Simulation summary

TaV3Pd4 (I4mm)
functional: rMS-RPBEl
remark: doubtful: it includes the strain energy of another functional's geometry
TaPd–VPd mixing energy (P4/nmm endmembers as reference): 16.31 meV atom⁻¹